DFT results

## Ca3InN3 (P6_3/m, No. 176), (0001)-oriented surface, 5.0 Å film
HSE06 hybrid DFT results
electron affinity: 2.5 eV

## Ba2SrTi3O9 (Cm), Ca substituting for Ba, 1 in 4
HSE06 hybrid DFT results
remark: doubtful: it includes the strain energy of another functional's geometry
substitution energy: 0.1 eV

## Y2IrSi2 (C2/m)
r2SCAN meta-GGA results
volume: 20 Å³ per atom

## GdTaO4 (P2/c), Nb substituting for Ta, 1 in 4
HSE06 hybrid DFT results
remark: doubtful: it includes the strain energy of another functional's geometry
substitution energy: 0.6 eV